DFT results

formula  system  theory  remark  highest harmonic wavenumber of H [cm-1]  Bader charge of H [e]
an O vacancy holding one H in amorphous InGaZnO4 of low density (5.24 g/cm³)  charge -1, with H bonded to Zn at 1.67 Å, In at 1.89 Å, and 2.85 Å from the nearest O  r2SCAN meta-GGA  a learned potential made the glass; this method's wavenumbers just missed their lab check  1645  -0.44